{"compound": "Ag2HgSiTeS3(111) surface", "space_group": "#8", "method": "r2SCAN+rVV10", "surface energy σ [J/m^2]": 0.41}
{"compound": "CuHg2GaSe4(001) surface", "space_group": "#121", "method": "r2SCAN meta-GGA", "surface energy σ [J/m^2]": 0.23}
{"compound": "Mg3MoN4", "space_group": "#31", "method": "a fit to the RPA's screening (on r2SCAN's bands)", "inverse screening length [Å⁻¹]": 1.33}
{"compound": "MgO", "space_group": "F-43m", "method": "r2SCAN meta-GGA", "calculated density [g cm⁻³]": 2.82, "cohesive energy of the solid [eV/atom]": 5.10, "lab value": "MgO (Fm-3m): cohesive energy = 1013 kJ/mol (sum over several changes of state); MgO (periclase, Fm-3m): density = 3581 kg/m³ (X-ray density)"}